Crystal  Symmetry  Case  Functional  Mean density of states in a window of roughly ±0.2 eV centred on EF [states/eV per atom]  Degree of spin polarisation around EF [%]  Largest local magnetic moment (spin contribution) [Bohr magnetons]
SnReSe4  P3m1  at a pressure of 2 GPa  LDA  0.576  35.33  0.647